## monoclinic Pb3Se2Te (space group P2/m)
r²SCAN results
volumetric mass density: 8.023 g/cm³
average nearest-neighbor distance: 3.123 angstrom
lattice parameter along the a axis: 7.718 angstrom
lattice parameter b: 4.457 angstrom
cell parameter along the c axis: 10.92 angstrom
conventional-cell β: 90.03 degrees

## orthorhombic copper zinc germanium sulfide (Cu2ZnGeS4) (space group Ama2)
HSE06 results
volumetric mass density: 4.330 g/cm³
average nearest-neighbor distance: 2.260 angstrom
lattice parameter along the a axis: 7.574 angstrom
lattice parameter b: 7.559 angstrom
cell parameter along the c axis: 10.54 angstrom
measured: Cu2ZnGeS4 (orthorhombic, Pmn21): density 4.37 g/cm³ (experimental density)

## tetragonal Fe9Co2Pd (space group P4/mmm)
r²SCAN results
volumetric mass density: 8.407 g/cm³
average nearest-neighbor distance: 2.477 angstrom
lattice parameter along the a axis: 4.080 angstrom
cell parameter along the c axis: 8.624 angstrom
average nearest-neighbor distance at the 8-coordinate Pd site: 2.549 angstrom

## orthorhombic IrRh2Fe3Cu2 (space group Fmmm)
PBEsol results
volumetric mass density: 11.55 g/cm³
average nearest-neighbor distance: 2.570 angstrom
lattice parameter along the a axis: 6.981 angstrom
lattice parameter b: 7.547 angstrom
cell parameter along the c axis: 7.557 angstrom
average nearest-neighbor distance at the 12-coordinate Cu site: 2.604 angstrom

## tetragonal Ag5SnSb (space group P4/mmm)
r²SCAN results
volumetric mass density: 8.878 g/cm³
average nearest-neighbor distance: 2.860 angstrom
lattice parameter along the a axis: 4.505 angstrom
cell parameter along the c axis: 7.187 angstrom
first-shell ⟨d⟩ at the Ag site: 3.015 angstrom

## orthorhombic ZnGa2Po4 (space group Fmm2)
PBEsol results
volumetric mass density: 7.659 g/cm³
average nearest-neighbor distance: 2.735 angstrom

## Co8TiMn3Ga4 (space group Pm-3m)
PBEsol results
volumetric mass density: 8.795 g/cm³
average nearest-neighbor distance: 2.444 angstrom
lattice parameter along the a axis: 5.665 angstrom
average nearest-neighbor distance at the 8-coordinate Ti site: 2.472 angstrom

## trigonal Pt3Pd4Ge4 (space group P3m1)
r²SCAN results
volumetric mass density: 11.80 g/cm³
average nearest-neighbor distance: 2.480 angstrom
lattice parameter along the a axis: 4.002 angstrom
cell parameter along the c axis: 13.21 angstrom
first-shell ⟨d⟩ at the Pd site: 2.849 angstrom

## tetragonal NbFeGa5 (space group P4/mmm)
r²SCAN results
volumetric mass density: 7.772 g/cm³
average nearest-neighbor distance: 2.517 angstrom
lattice parameter along the a axis: 4.025 angstrom
cell parameter along the c axis: 6.561 angstrom
average nearest-neighbor distance at the 12-coordinate Nb site: 2.834 angstrom

## tetragonal Nb2Co4AlGa (space group I-4m2)
r²SCAN results
volumetric mass density: 8.440 g/cm³
average nearest-neighbor distance: 2.517 angstrom
lattice parameter along the a axis: 5.537 angstrom
cell parameter along the c axis: 13.30 angstrom

## tetragonal CaPbMo2O8 (space group I-4)
r²SCAN results
volumetric mass density: 5.597 g/cm³
average nearest-neighbor distance: 1.906 angstrom
lattice parameter along the a axis: 5.354 angstrom
cell parameter along the c axis: 11.74 angstrom
average nearest-neighbor distance at the 8-coordinate Pb site: 2.586 angstrom

## monoclinic Mg4Bi3SbO14 (space group C2/m)
r²SCAN results
volumetric mass density: 6.594 g/cm³
average nearest-neighbor distance: 2.062 angstrom
lattice parameter along the a axis: 12.37 angstrom
lattice parameter b: 7.407 angstrom
cell parameter along the c axis: 7.094 angstrom
conventional-cell β: 124.0 degrees